Calculated properties

monoclinic HfSSe [P2/m], neutral S on the Se site, 24-atom host supercell by PBE+D3(BJ) -> mean outward shift of the defect site's first shell of neighbours -0.022 Å, largest shift of a host atom 0.024 Å
trigonal HfZr2S6 [P-3m1], neutral Zr on the Hf site, 36-atom host supercell by GGA-PBEsol -> mean outward shift of the defect site's first shell of neighbours 0.010 Å, largest shift of a host atom 0.016 Å
monoclinic CoAl5 [P2/m], neutral Al on the Co site, in-plane biaxial strain of +2%, (001) orientation (pseudocubic {111}), 24-atom simulation cell by GGA-PBE -> mean outward shift of the defect site's first shell of neighbours 0.096 Å, largest shift of a host atom 0.169 Å
Sc2InAl2N5 [R-3m], neutral Al vacancy, 40-atom cell by r²SCAN -> mean outward shift of the defect site's first shell of neighbours 0.125 Å, largest shift of a host atom 0.146 Å